Simulation summary

Compound & Symmetry & System & Functional & Result \\
\hline
SrAl2Si2O8 & C2/c & Sr 3d5/2 core level & DFT-HSE06 & electron binding energy with the valence band edge E$_v$ taken as zero 130.14 eV \\
YInO$_3$ & P6$_3$cm & Y 3d photoelectron line, reference: yttrium, in space group 194 & DFT-r2SCAN & electron binding energy with the valence band edge E$_v$ taken as zero 154.81 eV; core-level ΔE$_b$ -0.99 eV; initial-state core-level shift -3.38 eV; core-level shift due to final-state effects 2.39 eV \\
InNbO$_4$ & P2/c & Nb 3d5/2 photoelectron line & DFT-HSE06 & electron binding energy with the valence band edge E$_v$ taken as zero 202.87 eV \\
ordered PbZr$_{0.5}$Ti$_{0.5}$O$_3$ & R3m & Pb 4f7/2 photoelectron line & DFT-HSE06 & electron binding energy with the valence band edge E$_v$ taken as zero 134.89 eV \\
BaCu$_2$SnS$_4$ & P3$_1$21 & Ba 3d photoelectron line, reference: barium, in space group 229 & DFT-r2SCAN & electron binding energy with the valence band edge E$_v$ taken as zero 780.04 eV; core-level ΔE$_b$ -0.46 eV; initial-state core-level shift -1.80 eV; core-level shift due to final-state effects 1.34 eV \\
ordered Sc$_{0.25}$Ga$_{0.75}$N & Cm & Ga 2p3/2 photoelectron line & DFT-HSE06 & electron binding energy with the valence band edge E$_v$ taken as zero 1112.08 eV \\
Mg$_2$PN$_3$ & Cmc2$_1$ & Mg 2p photoelectron line, reference: magnesium, in space group 194 & DFT-r2SCAN & electron binding energy with the valence band edge E$_v$ taken as zero 48.84 eV; core-level ΔE$_b$ -0.66 eV; initial-state core-level shift -2.52 eV; core-level shift due to final-state effects 1.86 eV \\
ordered In$_{0.5}$Ga$_{0.5}$As & I$\bar{4}$2d & Ga 2p photoelectron line, reference: gallium, in space group 64 & DFT-r2SCAN & electron binding energy with the valence band edge E$_v$ taken as zero 1116.62 eV; core-level ΔE$_b$ 0.22 eV; initial-state core-level shift -0.35 eV; core-level shift due to final-state effects 0.57 eV \\